{"compound": "HfZrN2", "space_group": "R-3m", "method": "DFT (LDA)", "volume [Å³ per atom]": 11.4}
{"compound": "BeSiAsP", "space_group": "Cc", "method": "r2SCAN+rVV10", "volume [Å³ per atom]": 17.7}